Computed values

| formula | space group | functional | remark | ΔH_mix relative to CaFe₂SiP (I4mm) and CaRu₂SiP (I4mm) [meV/atom] |
|---|---|---|---|---|
| monoclinic Ca₂Fe₃RuSi₂P₂ | #5 | mBEEF | doubtful: it includes the strain energy of another functional's geometry | 13.89 |